Computed values

## Tl2CeSmS4 [P2/m, #10]
r²SCAN+rVV10 shifted to the HSE06 gap results
remark: 4f levels left out
calculated offset of the absorption onset above the band gap: 0.27 eV
optical absorption edge at 10 μm⁻¹ (direct transitions only): 4.81 eV
direct-transition absorption coefficient α(589 nm): 0.00 per μm
ideal solar cell efficiency for a 0.5 μm thick absorber with direct absorption only: 7.8 %

## Ca8PdAu2 [C2/m, #12]
r2SCAN results
Ca 3d PDOS at E_F (states/eV/Ca atom): 0.46
Pd 4d PDOS at E_F (states/eV/Pd atom): 0.044
Au 5d PDOS at E_F (states/eV/Au atom): 0.026

## C8H9NO3 [P21, #4]
HSE06 results
calculated smallest direct gap: 3.40 eV
bandgap calculated with spin–orbit coupling (SOC): 3.40 eV

## CuCoFeF6 [P42nm, #102]
r²SCAN+U results
m_h* (ab plane): 13 m_e
m_h* (∥ c): 7.7 m_e

## KHgSb [P63/mmc, #194]
r²SCAN+rVV10 results
bulk-to-shear modulus ratio: 1.55
longitudinal acoustic velocity: 2.83 km/s
transverse sound velocity: 1.67 km/s
mean acoustic wave velocity: 1.85 km/s
T_D: 171 K
κ_L,min: 0.33 W m-1 K-1

## CsCu3O2 [P-3m1, #164]
r2SCAN results
elastic stiffness C11: 44.0 GPa
elastic stiffness C12: 19.1 GPa
elastic stiffness C13: 11.8 GPa
elastic stiffness C33: 26.2 GPa
elastic stiffness C44: 7.7 GPa
elastic stiffness C14: 0.7 GPa

## Ba2Rh2Sn2N [C2/m, #12]
r2SCAN results
average volume per atom: 25.6 Å³/atom

## Sr2Pd2ZnAl [Ibam, #72]
r2SCAN results
Sr 4d PDOS at E_F (states/eV/Sr atom): 0.51
Pd 4d PDOS at E_F (states/eV/Pd atom): 0.17
Zn 3d PDOS at E_F (states/eV/Zn atom): 0.006
Al 3p PDOS at E_F (states/eV/Al atom): 0.74

## Ba3Cu2 [P-3m1, #164]
r2SCAN results
bulk modulus: 19 GPa

## Ta5Co [C2/m, #12]
r2SCAN results
average Bader volume of Ta: 17.2 Å^3
average Bader volume of Co: 15.4 Å^3

## Ba2AgGaS4 [P21/c, #14]
r²SCAN+rVV10 results
average volume per atom: 25.5 Å³/atom

## shandite-type Co3InSnS2
r2SCAN results
heat of formation: -0.30 eV per atom

## MoMn2GaN [P4/mmm, #123]
r2SCAN results
electric field gradient (EFG) V_zz at molybdenum nuclei: -14.8 ×10²¹ V/m²
Mo-site field-gradient asymmetry parameter: 0.01
Mo NQCC (absolute value): 7.87 MHz
highest Mo NQR frequency: 2.36 MHz
electric field gradient (EFG) V_zz at manganese nuclei: -6.59 ×10²¹ V/m²
Mn-site field-gradient asymmetry parameter: 0.24

## Sr2RuTaO6 [Fm-3m, #225]
r2SCAN results
fractional change in magnetic moment per fractional change in volume: 0.02
B: 191 GPa

## La2PtCuAu [P21/m, #11]
r2SCAN results
C_abs/V of a small sphere in water (400–700 nm): 20 μm²/μm³
C_abs/V of a small sphere in water (700–1350 nm): 6.3 μm²/μm³

## CaGeF6 [Fm-3m, #225]
r2SCAN results
CBM effective mass: 0.69 m_e